Calculated properties

With PW6B95-D3(BJ)//ωB97X-D3(BJ), we obtain for the ligand-exchange reaction Mo(C3H5)(C5H5)(CO)2 + TiCl4 → MoCl(C5H5)(CO)2 + Ti(CH2CHCH2)Cl3 in the gas phase (remark: not checked against measurements) an enthalpy change at 298 K from the separated reactants to the singlet activated complex of step 2 of 2 of 136.4 kJ mol⁻¹.

Calculations on Nb-site Co (Co_Nb) in B-Nb2O5 in #15 (at the chemical-potential limit giving the lowest formation energy, Δμ(Co) = -1.77 eV, Δμ(Nb) = -7.36 eV (elemental references)) with r2SCAN with HSE06 band edges (remark: not checked against measurements) yield a formation energy (charge -1, Fermi level at VBM) of 4.96 eV, a formation energy (charge -2, Fermi level at VBM) of 6.73 eV, a formation energy (charge -3, Fermi level at VBM) of 9.49 eV and a defect formation energy at mid-gap of 2.67 eV.

With harmonic transition-state theory on RPBE//rev-vdW-DF2, we obtain for the (CH3)2NNH2* → CH3N(CH2)NH2* + H* step on ruthenium(0001) carrying 1.9 preadsorbed 1,3-cyclohexadiene (chd) molecules per nm² (1.59 nm² cell, chd: 1,3-cyclohexadiene) (remark: any barrier to entering the layer is left out; may be too fast, as any rise to the separated fragments isn't counted) a log₁₀ of the reaction probability per gas-surface collision at 300 °C, without blocking by the layer of -13.0.

With a mean-field microkinetic model on RPBE//rev-vdW-DF2 (worse than guessing on published processes), we obtain for thermal atomic layer deposition of rhodium on the Rh(111) surface with Rh(Me-amd)(CO)2 followed by O2 and then H2 (doses: 10 Pa for 2 s then 100 Pa for 10 s then 100 Pa for 10 s, with 5 s purges, Me-amd: N,N'-dimethylacetamidinate) (remark: this model missed its lab check; depends on steps whose barriers are unknown; the model has no sink for the precursor's carbon, so any that stays limits growth; the window has gaps; near this end, growth that counts as self-limited may still rise with the dose) an ALD window start temperature (temperature scan 50 to 400 °C) of 150 °C.

Calculations on Ni(CH3CH(CH3)NCHCHNC(CH3)CH3)(ads) on Ni2Al3(10-11) with outermost Al layer with r2SCAN+rVV10//rev-vdW-DF2 (remark: the same calculation in rev-vdW-DF2 missed its lab check) yield a formation energy w.r.t. Ni(s) + CH4(g) + NH3(g) + H2(g) of 6.19 eV.

With DFT-r2SCAN, we obtain for C on O's site with added F near the interface of amorphous HfO2 on amorphous InGaZnO4 (0.9 Å into the amorphous InGaZnO4 from interface 1) (remark: one site in one model; includes a wider rearrangement of the stack; an unsure charge correction; not checked against measurements) an energy to release F to an interstitial site 5.0 Å into amorphous InGaZnO4, Fermi level at the CBM of amorphous InGaZnO4 of 1.39 eV.

With binary-encounter-Bethe (BEB) theory on G0W0 levels//ωB97X-D3(BJ), we obtain for gaseous CO(OH)2 (name: carbonic acid) (remark: not checked against measurements) a total electron ionization cross section at 100 eV of 6.84 Å², a total electron ionization cross section at 200 eV of 5.97 Å², a total electron ionization cross section at 500 eV of 3.78 Å² and a total electron ionization cross section at 1000 eV of 2.36 Å².

Calculations on Mg-site Hg (Hg_Mg) in MgO (M_tot = 2 μ_B at q = +2, M_tot = 1 μ_B at q = +1) with HISS (remark: such values missed their lab check) yield a ΔE_rel at q = +2, initial geometry q = +1 of 1.06 eV, a Huang-Rhys parameter for charge state +2, from the relaxed geometry of charge state +1 of 16, an effective vibrational quantum ħΩ at charge +2 along the generalized coordinate Q between charge states +2 and +1 of 57 meV, a ΔE_rel at q = +1, initial geometry q = +2 of 1.18 eV, a Huang-Rhys parameter for charge state +1, from the relaxed geometry of charge state +2 of 17 and an effective vibrational quantum ħΩ at charge +1 along the generalized coordinate Q between charge states +2 and +1 of 61 meV.

Calculations on a Zn atom (bonded to 6 O at 2.01 to 2.44 Å) in amorphous In-Ga-Zn oxide (In:Ga:Zn = 5:1:6) (defect-free, quenched sample 7) with r2SCAN with semicore states (remark: such values missed their lab check; a learned potential made the glass) yield a zinc-67 quadrupolar coupling C_Q of -20.7 MHz.

Calculations on nitrogen on the oxygen site near the interface of a-Al2O3 on a-InGaZnO4 (a-InGaZnO4 side, 2.7 Å from interface 2, local coordination 1 Ga + 2 In + 1 Zn) with DFT-HSE06 (remark: one site in one model) yield a total spin moment in charge state +3 of 2 Bohr magnetons, a distance from the N atom to its nearest bonded neighbor, O, in the +3 charge state of 1.214 angstrom, an IAO-based partial atomic charge on N at total charge +3 of -0.15 e and a Hirshfeld spin population of the most spin-polarized atom, N, charge state +3 of 0.88 Bohr magnetons.

With DFT-PBEsol, we obtain for polar orthorhombic (Pca21) HfO2 with Ba on 6.25% of the cation sites and compensating vacancies on 3.12% of the O sites ((001) film at -2% biaxial strain, one quasi-random Hf30Ba2O62 cell, single domain, axis 1 the long one and 3 along the polarization as counted from fluorite) (remark: not checked against measurements) a piezoelectric constant e33 of -0.93 C m⁻², a piezoelectric constant e31 of -0.91 C m⁻², a piezoelectric constant e32 of -1.73 C m⁻², a piezoelectric constant e15 of -0.08 C m⁻² and a piezoelectric constant e24 of 0.58 C m⁻².

With ωB97X-D3(BJ), we obtain for gaseous Co(CO)(NO)(thf)⁺ (doublet, cation of: carbonyl(nitrosyl)(tetrahydrofuran)cobalt) a distance from central Co to ligand C of 1.947 angstrom, a distance between Co and N of 1.797 angstrom, a distance from central Co to ligand O of 1.948 angstrom, a C–Co–N interatomic angle of 103 deg, a C–Co–O interatomic angle of 133 deg and a N–Co–O interatomic angle of 124 deg.

Calculations on Ti on Bi's site in rhombohedral Bi2Te3 in R-3m with DD-RSH-CAM (remark: spin-orbit coupling matters here, and is left out; less sure for a partly filled d or f shell; a charge may not be stable; this method missed its lab check) yield a (0/−) acceptor level above the valence band of 0.65 eV and a (0/−) acceptor level below the conduction band of 0.04 eV.

With r2SCAN on HSE06 geometries, we obtain for F on O's site next to Sr on Hf's site in monoclinic HfO2 in P21/c (charge 0, spin 1/2, on the O site with 3 Hf at a mean 2.08 Å, about C1 symmetry, nucleus: Hf with 7 O at 1.97 to 2.32 Å, 2.1 Å from the atom with the most spin) (remark: this charge is never the stable one) a spin-up minus spin-down electron count in the atom's Voronoi cell of -0.011 electrons.

With DFT-PBEsol, we obtain for RuSi in #221 (shear plane (112), shear direction [-1-11], remaining stresses zero) (remark: the same calculation in r2SCAN missed its lab check; in r2SCAN an instability sets in before the peak) an ideal shear strength τ_max (first peak of true stress vs. strain) of 18.5 GPa.

Calculations on interstitial He at the 1/2⟨110⟩ edge dislocation in Ag in Fm-3m (Burgers vector 1/2⟨110⟩, line along ⟨112⟩, glide plane (111), one defect per 9.9 Å of line) with r2SCAN on PBEsol geometries (remark: this method missed its lab check) yield a segregation energy to the dislocation, sign chosen so that positive means attraction of 0.75 eV.